Calculated properties

PBEsol (partly with r2SCAN force constants) + T-matrix and Boltzmann transport run on zincblende SiC, Ta_Si, net charge +1 per defect, number density 1 x 10^20/cm^3, scattering by free charge carriers excluded (remark: the same calculation in r2SCAN missed its lab check on dopants that give free carriers; the defect's scattering is probably a little low; from a small supercell, whose images affect the defect strongly) finished: lattice thermal conductivity at 300 K (free paths limited by boundaries to 20 nm) = 29.3 W/(m K), lattice thermal conductivity at 300 K (free paths limited by boundaries to 100 nm) = 61.6 W/(m K), lattice thermal conductivity at 300 K (free paths limited by boundaries to 1000 nm) = 90.7 W/(m K)